Computed values

* orthorhombic titanium nickel arsenide (TiNiAs) (Pnma, No. 62), (100)-oriented surface, 12.3 Å film: DFT-r2SCAN average nearest-neighbor distance 2.387 angstrom, distance between the top and bottom atomic planes of the slab 11.23 angstrom, shortest interatomic distance 2.205 angstrom
* monoclinic AgNCO (P2_1/m, No. 11), Cr-for-Ag substitution, 1 in 8: r2SCAN+rVV10 (remark: doubtful) highest spin magnetic moment among all atomic sites 3.631 μB
* hexagonal AlB2N3 (P6_3/mcm, No. 193), 2D form, 5 layers: DFT-r2SCAN E_vac − E_VBM 5.51 eV
* rhombohedral In5Te2Se2S (R3m, No. 160): DFT-r2SCAN (remark: without LO-TO splitting) highest phonon wavenumber at q = 0 (without LO–TO splitting) 161 cm-1